Simulation summary

r2SCAN+rVV10 gives a surface O atom (bonded to 3 Ti; 1.9 Å below the surface's top heavy atom; one of 9 alike) of surface-hydroxylated anatase TiO2(001) (4.7 OH_t/nm²) (remark: the real surface's full reconstruction is left out) a shortest bond length O-Ti of 1.94 Å and a longest bond length O-Ti of 2.00 Å.